DFT results

With DFT-PBEsol, we obtain for Ir substituting for Al (site 2 of 3) in MoAl5 [P6322] (1 in 40) a density of states within about 0.4 eV of the Fermi level of 0.290 states/eV per atom.
Calculations on the lithium cobalt oxide LiCo2O4 [Fd-3m, no. 227] with DFT-PBEsol yield a density of states within about 0.4 eV of the Fermi level of 0.763 states/eV per atom, a spin polarisation near the Fermi level of -56.09 % and a largest spin moment on one atom of 0.403 μB.
Calculations on the strontium magnesium arsenide SrMg2As2 [P-3m1, no. 164] with HISS yield a computed band gap of 2.24 eV.
Calculations on W replacing Zr (WZr) in zirconium monosulfide (ZrS) [I4_1md, no. 109] (substitution level 1/18) with DFT-r2SCAN yield a lattice constant a of 3.435 Å, a lattice constant c of 11.96 Å, a mean distance from the doped site to its 6 nearest neighbours of 2.576 Å and a change in volume per atom of -1.355 %.
Calculations on intermetallic Co2Ni2Cu3 [Cm, no. 8] with DFT-r2SCAN yield a magnetic moment of 0.68 μB/atom.
Calculations on a (110) slab of dipotassium pentaselenide (K2Se5) [C2/m, no. 12] (12.3 Å slab) with HSE12s yield a computed band gap of 2.07 eV.
With PET-OMAD-S (machine-learned potential), we obtain for Ca3Hg2As3P [Cm] a bulk modulus of 51 GPa.
With DFT-r2SCAN, we obtain for the (11-20) surface of MgZn4S3Te2 [R3m] (8.0 Å film) a surface energy of 0.22 J/m2.